Calculated properties

According to GGA-PBE, diamond-cubic Ge has a theoretical density of 5.050 g cm⁻³, a nearest-neighbor distance averaged over all atoms of 2.494 Å, a lattice parameter a of 5.759 Å and a mean Ge-site bond distance (CN = 4) of 2.494 Å. Experimentally, it has a density of 5.32 g/cm³ (diamond, 298 K) and a = 5.657 Å (diamond cubic (cF8-C), secondary phase in Er-Li-Ge alloy, powder X-ray diffraction).

At the GGA-PBEsol level, Sn3SSe2 (I4/mmm) shows an enthalpy of formation of -0.44 eV atom⁻¹.

At the GGA-PBEsol level, CuAl2-type Zr2Rh shows a volume of 19.2 Å3/atom.

At the GGA-PBEsol level, Hf2Ti2CrC5 (#166) (under biaxial strain of +2% in the (0001) plane) shows an E_strained − E_unstrained of 14.09 meV atom⁻¹ and a half-trace of the in-plane stress tensor (compression negative) of 10.54 GPa.

According to WC, CaIn2Te4 (#82) has a volume of 34.5 Å3/atom.

At the GGA-PBE level, Mg3ZnO4 (#166) shows a lattice parameter a of 3.025 Å, a lattice constant c of 29.57 Å, a theoretical density of 4.301 g cm⁻³, a nearest-neighbor distance averaged over all atoms of 2.129 Å, a shortest O nearest-neighbour distance of 2.117 Å and a distance from O to its farthest first-shell neighbor of 2.165 Å.

At the GGA-PBEsol level, chalcopyrite AgInS2 (under biaxial strain of +3% in the (110) plane) (remark: doubtful: the gap is so narrow that the bands may be inverted) shows a m_e* of 0.05 m₀.

According to PET-MAD-S 1.6 (machine-learned potential), MgZnSe2 (#8) (under biaxial strain of -1.6% in the (100) plane) has a volume of 24.1 Å3/atom.

According to PET-MAD-S 1.6 (machine-learned potential), Ga2BAs3 (P3m1) (+2.4% biaxial strain in the (10-10) plane) has a volume of 20.3 Å3/atom.

According to PBE+D3(BJ), BiSbTe3 (#166) (R-3m-type order, 33% pairs of dissimilar atoms) has a volume of 32.5 Å3/atom.

At the PET-OMat-S (machine-learned potential) level, dhcp Co (P63/mmc) shows a lowest Γ-point phonon frequency excluding acoustic modes (imaginary reported as negative) of 102.7 cm⁻¹.

According to r2SCAN+rVV10, CdI2-type MgI2 (under biaxial strain of +0.8% in the (0001) plane) has an E_strained − E_unstrained of 0.804 meV atom⁻¹ and a half-trace of the in-plane stress tensor (compression negative) of 0.484 GPa.

At the PBE+D3(BJ) level, Cu3In4Sn (#99) shows a volume of 19.4 Å3/atom.

According to GGA-PBE, Ti2CdPb (#47) has a volume of 19.9 Å3/atom.

At the HSE06 level, cubic spinel Cd2SnO4 shows a calculated lowest direct band-gap energy E_dir of 1.622 eV.

According to PBE0@PBE, wurtzite AlAs (#186) (under biaxial strain of +1.5% in the (0001) plane) has a calculated E_g of 2.82 eV. Experiment gives unstrained AlAs (F-43m) a band gap of 2.17 eV (298 K).